- hexagonal La2O3 (P-3m1), interstitial F, with the pure elements as reservoirs: r2SCAN with HSE06 band edges (remark: a lower state may be missing; not checked against measurements) defect formation energy at mid-gap -3.45 eV, defect charge state q (E$_{F}$ at midgap) -1 e
- bilayer of α-In2Se3 (fourfold side up) on α-In2Se3 (fourfold side down) midway between AbBcA BaCcB and AbBcA CbAaC stacking, -2% in-plane biaxial strain, sites labeled bottom to top, uppercase for anions and lowercase for cations: optB86b-vdW (remark: not checked against measurements; a layer's own planes slip at some shifts, so it may keep its form only by symmetry; sensitive to the choice of valence shells) stacking energy with respect to AbBcA BaCcB 20.89 meV per unit cell, interlayer gap Δz between the interfacial atomic planes 3.118 Å
- ZnInGaO4 (R3m), B on In's site, ordered model, neutral, B relaxed off the site, like an interstitial beside a vacancy, 1e20 defects/cm³: r2SCAN + T-matrix and Boltzmann transport (remark: this method missed its lab check; the real, disordered material conducts heat much less well) avg. phonon-defect scattering rate (ΔIFC only, f = 0.5 THz) 0.11 ns⁻¹, avg. phonon-defect scattering rate (ΔIFC only, f = 1 THz) 1.7 ns⁻¹, avg. phonon-defect scattering rate (ΔIFC only, f = 1.5 THz) 9.5 ns⁻¹, avg. phonon-defect scattering rate (ΔIFC only, f = 2 THz) 31 ns⁻¹, avg. phonon-defect scattering rate (ΔIFC only, f = 3 THz) 100 ns⁻¹, avg. phonon-defect scattering rate (ΔIFC only, f = 4 THz) 120 ns⁻¹
- amorphous porous organosilicate (SiCOH) with a 2:3 molar ratio of methyl groups to silicon (Si$_{27}$C$_{18}$O$_{45}$H$_{54}$ structural model), reaction Si-O + NH3 → Si-NH2 + H-O of one molecule with one Si-O bond, lowest located in a site search for this bond type: PBE0-D3(BJ) on r2SCAN+rVV10 geometries (remark: barely checked against measurements; the glass is a bond-switching model; probably about 0.2 eV too low, to judge by coupled cluster on molecules) transition-state energy relative to the gas-phase molecule and pristine glass 0.99 eV
- CHCCHCCH/Mo(110): rev-vdW-DF2 smallest bond length between C of the adsorbate and Mo of the surface 2.16 Å, carbon–hydrogen bond length in the adsorbate 1.10 Å, length of the longest C-C bond within the adsorbed species 1.46 Å
- iridium monosilicide (IrSi) (Pnma), randomly located iridium vacancy defects (V_Ir), 12.0 defects per 100 lattice sites, i.e. 24% of the Ir sublattice: LDA on PBEsol geometries (remark: a cell changed shape, which a film might not allow) N(E$_{F}$) 0.27 states/(eV atom)
- elementary step CNH$_{2}$* + * → NH$_{2}$* + C* on W(110): harmonic transition-state theory on r2SCAN+rVV10//rev-vdW-DF2 (remark: the same calculation in rev-vdW-DF2 missed its lab check on barriers) 200 °C forward rate constant, log10(k/s⁻¹) 4.0, 300 °C forward rate constant, log10(k/s⁻¹) 5.7, 400 °C forward rate constant, log10(k/s⁻¹) 6.8, log10 of the reverse rate constant in s⁻¹ at 300 °C, per site at unit coverages -3.4
- free-standing (110) slab of monoclinic (P21/c) HfO$_{2}$ with 8 cation layers, 3 O adsorbed as peroxide per 38 Å² cell on each surface: r2SCAN+rVV10 (remark: not checked against measurements; rough) singlet-to-triplet excitation energy 3.8 eV
- Ir(CH$_{2}$CHCH$_{2}$)(CO)$_{2}$* fragmentation step giving Ir(CH$_{2}$CHCH$_{2}$)(CO)* + CO* on an Ir(111) slab: optB88-vdW//rev-vdW-DF2 (remark: the same calculation in rev-vdW-DF2 missed its lab check) E$_{a}$ from the adsorbed reactant 0.24 eV
- oxygen-deficient La-doped rutile TiO$_{2}$ (2 Ti-site La and 1 O vacancy in 12 f.u.), most stable configuration found, cell and ions fully relaxed, P1 symmetry, ideal rutile axes (a ≤ b): DFT-LDA (remark: not checked against measurements; the rutile cell is probably only metastable; the rutile cell is partly reconstructed; the rutile cell can't hold a distortion that may lower it; an anion lies between two sites, so this means little; the cell is polar, so this may be a frozen ferroelectric's response; undoped rutile TiO2 comes out much too soft; includes local shifts around the defects) P$_{ion}$ (formal charges) 32.5 μC/cm²
- one indium atom on an unsupported 1T-phase ZrS$_{2}$ monolayer with one sulfur vacancy on the upper side: r2SCAN+rVV10 (remark: this method missed its lab check; a site away from the opening is lower) E$_{bind}$ at the most favourable binding site, free-atom reference, positive when bound 2.35 eV, most favourable site energy per In atom relative to bulk In 0.30 eV, most favourable site energy, adatom on the perfect sheet taken as zero 0.13 eV
- free-standing (110) film of 7 cation layers cut from zinc blende (F-43m) AlN, indices in the a, b, c = 4.4, 4.4, 4.4 Å setting, adsorbate-free: r2SCAN+rVV10 (remark: not checked against measurements) layer-resolved ECoN averaged over both slab faces, cation layer 1 from the surface 3.0, layer-resolved ECoN averaged over both slab faces, cation layer 2 from the surface 4.0, layer-resolved ECoN averaged over both slab faces, cation layer 3 from the surface 4.0, layer-resolved ECoN averaged over both slab faces, cation layer 4 from the surface 4.0
- Cu (Fm-3m), in tension along [210], other stresses relaxed: r²SCAN tensile stress (true) at 10% extension 5.10 GPa
- beta-Si3N4 (P63/m), B on Si's site next to C on Si's site, in its lowest form at each charge: DD-r2SCAN (remark: the pair may not be bound; its two charges lie on unlike sites or axes; not checked against measurements) E(-/0) - E$_{VBM}$ 2.00 eV, dε(0/-1)/dP, referenced to the VBM -40 meV/GPa, pressure coefficient of E$_{C}$ − ε(0/-1) 54 meV/GPa
- CH$_{3}$CH$_{2}$CHC* → CH$_{3}$CHCHC* + H* on the Si-terminated Mo$_{3}$Si(110) surface: harmonic transition-state theory on RPBE//rev-vdW-DF2 200 °C forward rate constant, log10(k/s⁻¹) 0.5, 300 °C forward rate constant, log10(k/s⁻¹) 2.6, 400 °C forward rate constant, log10(k/s⁻¹) 4.1, log10 of the reverse rate constant in s⁻¹ at 300 °C, per site at unit coverages 6.2
- Si(OH)(OtBu)3 adsorbed on hydroxylated α-Al2O3(0001), with 15.3 bridging OH per nm², coverage 0.73 per nm², intact: RPBE-D3//r2SCAN+rVV10 (remark: not checked against measurements) ΔE$_{ads}$ (negative means binding) -1.51 eV
- fluorinated ZnO(10-10) (wurtzite, rearranged, with F) following O → 2 F substitution at 4.5 sites/nm², reaction O(surface) + F2(g) → 2 F(surface) + 1/2 O2(g), 1.34 nm^2 surface supercell: rev-vdW-DF2//r2SCAN+rVV10 (remark: not checked against measurements; a rebuilt layer, which a real surface needn't reach) mean differential reaction energy over the range from zero to this coverage -4.06 eV
- N_O + F near the interface of amorphous Al$_{2}$O$_{3}$ on amorphous InGaZnO$_{4}$, 6.5 Å into the a-InGaZnO$_{4}$ from interface 1: HISS (remark: one site in one model; includes a wider rearrangement of the stack; an unsure charge correction; its depth differs with its charge; not checked against measurements) dissociation energy for release of a free F atom, defect charge q = +4 in both initial and final states 5.18 eV, energy required to remove the F atom to a free atom, with the Fermi level at the VBM of amorphous InGaZnO$_{4}$ 5.18 eV, fluorine binding energy (positive when bound, relative to the free atom) for a midgap Fermi level in amorphous InGaZnO$_{4}$ 4.54 eV
- OH-functionalized (0001) surface of 4H-SiC (one Si–OH bond per top Si atom), etch step (*C)3Si(OH) + H2O(g) → (*C)2Si(OH)2 + *CH (H2O breaking the Si-C back bond), supercell cross-section 0.98 nm²: HSE06-D3(BJ)//r2SCAN+rVV10 with a ωB97M-V cluster correction (remark: not checked against measurements; on the hexagonally stacked one of this polytype's two terraces) pre-reaction adsorption energy (negative = favorable) -0.41 eV, reaction energy from separated reactants to product 1.94 eV
- the aqueous cleavage of the Si-O bond of Si(OSiH3)(OH)2-OSiH3 (a cluster model of SiO2) by water, 3 further explicit waters, in pure water, associative path: r2SCAN-D4/SMD//B3LYP-D4 (remark: this method missed its lab check) Gibbs free energy barrier at 25 °C (largest rise from the reactants or any preceding minimum) 77.9 kJ mol⁻¹, common logarithm of the transition-state theory (TST) rate per bond per second in pure water at 25 °C -0.9
- MeOH adsorbed on a free monolayer of MoS2, with one top S in 16 missing, coverage 0.72 × 10¹⁴ cm⁻², molecular state: ωB97M-V//r2SCAN+rVV10 (remark: not checked against measurements) ΔE$_{ads}$ (negative means binding) -0.33 eV
- Mn-for-Cu substitution at the (211) twin boundary in θ-CuAl$_{2}$, one impurity atom per 0.74 nm²: RPBE (remark: not checked against measurements) Rice-Wang change in work of separation per solute atom, solute at its most stable site on either fracture surface (negative if embrittling) -0.09 eV
- a-InGaZnO (In:Ga:Zn = 4:2:3) with one O atom replaced by N, on the oxygen site formerly bound to gallium at 1.82 Å, zinc at 1.97 and 2.02 Å and indium at 2.26 Å: r²SCAN (remark: a learned potential made the glass; not checked against measurements, and a related check on crystals missed; one site in one model) reaction energy E$_{r}$ for occupying the vacant O site from ½N$_{2}$ (charge state going from 0 to -1, electron chemical potential at the CBM, negative if downhill) 0.60 eV, reaction energy E$_{r}$ for occupying the vacant O site from ½N$_{2}$ (charge state going from +2 to -1, electron chemical potential at the CBM, negative if downhill) 1.48 eV
- layered hexagonal (held flat) GaN with Sc on 33.3% of the cation sites, with the dopants confined to every second basal plane, stress-free, Ga32Sc16N48 cell: r2SCAN+rVV10 a-axis lattice parameter 3.465 Å, c 4.506 Å